DFT results

At the DFT-LDA level, Be2HgSSe2 (Cmc21) shows a calculated band gap of 1.7 eV.